DFT results

DFT (r2SCAN) predicts that NaRhSSe (R3m, no. 160) (remark: doubtful: two programs disagree under PBEsol) has a lattice thermal conductivity in the c direction at 300 K of 1.662 W m-1 K-1.

hybrid DFT (HSE06) gives trigonal BaSi2 (-2.4% axial strain along [11-20] at fixed cross-section) an electronic density of states near the Fermi level (within about 0.2 eV) of 0.230 states/eV per atom and a Fermi-surface average of vF of 6.281 10⁵ m/s.

DFT (r2SCAN) gives BePb2S3 (Immm, no. 71) a calculated band gap of 0.00 eV.

hybrid DFT (HSE06) gives HfZrNiS4 (Cm, no. 8) a calculated minimum vertical band gap of 0.870 eV.

DFT (r2SCAN) predicts that Hf3TiN3 (R3m, no. 160) has an electronic density of states near the Fermi level (within about 0.2 eV) of 0.643 states/eV per atom.

PET-MAD-S 1.6 (machine-learned potential) gives Cd3HgZn2Te6 (Cm, no. 8) an E_f of -0.52 eV atom⁻¹.

SCAN predicts that Ni3Ga2Al (P-3m1, no. 164) has an electronic density of states near the Fermi level (within about 0.2 eV) of 0.415 states/eV per atom.

DFT (r2SCAN) predicts that Hf3ZrO8 (P-43m, no. 215) has an E_f of -3.84 eV atom⁻¹.